Relaxed structures from a DFT study of these cases:
- solid Co(C12H15Si)(cod) (C12H15Si has SMILES C[Si](C)(C)[c-]1ccc2ccccc21); molecular crystal
- gaseous Co(C12H15Si)(cod) (C12H15Si has SMILES C[Si](C)(C)[c-]1ccc2ccccc21)

They can include metastable forms, forms that only their symmetry keeps from distorting, and reference structures, such as a clean host or a free molecule. Many lattices were held, and may come from another functional.

The crystal (CoSiC20H27), relaxed in rev-vdW-DF2 with the lattice free:
{"group": "Pbca", "cell": {"a": 6.637, "b": 17.526, "c": 29.665}, "sites": [["C", "8c", 0.0148, 0.0942, 0.1739], ["C", "8c", 0.0452, 0.6901, 0.488], ["C", "8c", 0.0467, 0.6027, 0.4923], ["C", "8c", 0.0522, 0.5654, 0.446], ["C", "8c", 0.0531, 0.216, 0.0553], ["C", "8c", 0.0695, 0.1738, 0.1749], ["C", "8c", 0.0896, 0.7174, 0.3474], ["C", "8c", 0.1172, 0.1241, 0.6376], ["C", "8c", 0.1223, 0.0417, 0.0777], ["C", "8c", 0.1234, 0.6402, 0.2141], ["C", "8c", 0.1246, 0.6344, 0.0458], ["C", "8c", 0.1446, 0.0386, 0.1926], ["C", "8c", 0.162, 0.5526, 0.0624], ["C", "8c", 0.1767, 0.5886, 0.3491], ["C", "8c", 0.1777, 0.562, 0.2126], ["C", "8c", 0.1789, 0.1509, 0.8915], ["C", "8c", 0.2126, 0.6454, 0.7914], ["C", "8c", 0.2415, 0.1898, 0.0716], ["C", "8c", 0.2453, 0.6637, 0.3592], ["C", "8c", 0.2458, 0.6956, 0.1952], ["Co", "8c", 0.012, 0.1385, 0.1048], ["H", "8c", 0.0049, 0.2273, 0.5664], ["H", "8c", 0.0186, 0.1564, 0.2699], ["H", "8c", 0.0267, 0.217, 0.9822], ["H", "8c", 0.0345, 0.1794, 0.8842], ["H", "8c", 0.0353, 0.1495, 0.4494], ["H", "8c", 0.064, 0.5418, 0.0919], ["H", "8c", 0.0765, 0.52, 0.2278], ["H", "8c", 0.0856, 0.0823, 0.9887], ["H", "8c", 0.0897, 0.0621, 0.6389], ["H", "8c", 0.0979, 0.6569, 0.7654], ["H", "8c", 0.1025, 0.5052, 0.6018], ["H", "8c", 0.103, 0.5218, 0.6917], ["H", "8c", 0.1086, 0.1779, 0.3736], ["H", "8c", 0.1178, 0.5097, 0.0366], ["H", "8c", 0.1499, 0.1769, 0.7819], ["H", "8c", 0.1505, 0.0889, 0.8913], ["H", "8c", 0.1533, 0.6392, 0.0092], ["H", "8c", 0.1757, 0.1377, 0.6037], ["H", "8c", 0.1791, 0.5846, 0.5121], ["H", "8c", 0.1806, 0.7272, 0.0956], ["H", "8c", 0.1928, 0.5353, 0.4381], ["H", "8c", 0.2014, 0.7443, 0.6965], ["H", "8c", 0.2018, 0.711, 0.488], ["H", "8c", 0.2233, 0.1668, 0.9261], ["H", "8c", 0.2371, 0.1366, 0.6622], ["H", "8c", 0.2402, 0.0359, 0.3552], ["H", "8c", 0.2466, 0.5837, 0.7905], ["Si", "8c", 0.1227, 0.6764, 0.8489]]}

A free molecule (20 C, 1 Co, 27 H and 1 Si atoms), relaxed in rev-vdW-DF2:
49
pbc="F F F"
H -0.909 3.052 3.914
H 1.388 3.221 2.993
H -2.34 1.084 3.416
H 2.319 1.443 1.547
H -1.66 2.153 -2.698
H -0.855 3.332 -1.668
H -1.009 -1.662 -2.915
H -1.021 -0.166 -3.859
H -2.249 2.95 0.179
H -3.414 2.673 -1.124
H -3.039 0.597 -2.8
H -3.291 -1.145 -2.767
H 3.634 -1.348 2.311
H 4.462 -2.494 1.227
H 2.985 -2.99 2.094
H 1.618 -3.812 -0.54
H 3.058 -3.339 -1.466
H 1.465 -2.675 -1.9
H 2.765 0.35 -1.51
H 4.253 -0.584 -1.23
H 3.713 0.601 -0.027
H 0.684 1.701 -0.902
H 0.785 -0.482 -1.902
H -3.176 0.873 0.867
H -3.231 -1.159 -0.406
H -2.382 -1.49 1.944
H -0.491 -2.82 0.547
C -0.528 2.247 3.282
C 0.783 2.343 2.756
C -1.328 1.153 3.008
C 1.308 1.349 1.949
C -1.308 2.327 -1.668
C -1.193 -0.576 -2.842
C -2.479 2.284 -0.67
C -2.642 -0.342 -2.383
C 3.473 -2.151 1.573
C 2.106 -2.968 -1.053
C 3.36 -0.161 -0.739
C -0.255 1.293 -1.296
C -0.199 -0.007 -1.853
C -2.677 0.893 -0.109
C -2.719 -0.305 -0.865
C -1.379 -1.127 1.718
C -0.38 -1.825 0.976
C -0.808 0.11 2.206
C 0.524 0.204 1.666
C 0.78 -0.982 0.852
Si 2.42 -1.543 0.135
Co -0.921 -0.079 0.031

A free molecule (20 C, 1 Co, 27 H and 1 Si atoms), relaxed in rev-vdW-DF2:
49
pbc="F F F"
H -3.666 3.456 0.017
H -2.802 2.83 2.258
H -3.333 1.959 -1.94
H -1.562 0.731 2.621
H 3.295 0.947 -1.849
H 3.535 -0.702 -1.284
H 0.06 2.526 -3.326
H 1.77 2.222 -3.658
H 2.748 -0.271 0.87
H 3.363 1.344 0.506
H 2.395 2.781 -1.395
H 1.004 3.838 -1.62
H 1.346 -0.623 2.822
H 1 -2.025 3.858
H -0.194 -0.723 3.713
H -2.008 -4.009 1.63
H -2.354 -2.815 2.9
H -1.136 -4.083 3.182
H 1.885 -2.657 0.429
H 0.697 -3.94 0.093
H 1.609 -3.958 1.616
H 1.447 -1.342 -2.159
H 0.099 0.139 -3.469
H 0.812 1.032 1.425
H -0.267 2.631 -0.011
H -2.05 -0.585 -2.758
H -0.709 -2.464 -1.385
C -3.121 2.517 0.131
C -2.62 2.157 1.417
C -2.938 1.693 -0.956
C -1.926 0.987 1.625
C 2.828 0.142 -1.257
C 0.972 2.075 -2.901
C 2.606 0.593 0.201
C 1.308 2.78 -1.577
C 0.55 -1.308 3.151
C -1.55 -3.398 2.424
C 1.114 -3.298 0.885
C 1.513 -0.277 -1.906
C 0.692 0.604 -2.672
C 1.2 1.115 0.403
C 0.589 2.086 -0.43
C -1.829 -0.553 -1.693
C -1.126 -1.556 -0.949
C -2.229 0.474 -0.783
C -1.696 0.109 0.524
C -0.998 -1.168 0.421
Si -0.219 -2.264 1.722
Co -0.105 0.251 -0.866
